Calculations on gaseous CrO2I2 with PBE0-D3(BJ) yield a molecular dipole of 1.58 D, a highest occupied molecular orbital (HOMO) energy of -8.12 eV, a theoretical E_gap (HOMO-LUMO) of 3.33 eV, an E_ZPVE of 23.5 kJ/mol, an entropy at 298 K and standard pressure of 364 J/(mol K) and a harmonic frequency of the strongest IR band of 1123 cm^-1.
Calculations on gaseous AlCl2(O2CH) with PBE0-D3(BJ) yield a molecular dipole of 3.22 D, a highest occupied molecular orbital (HOMO) energy of -9.21 eV, a theoretical E_gap (HOMO-LUMO) of 7.51 eV, an E_ZPVE of 74.4 kJ/mol, an entropy at 298 K and standard pressure of 347 J/(mol K) and a harmonic frequency of the strongest IR band of 1604 cm^-1.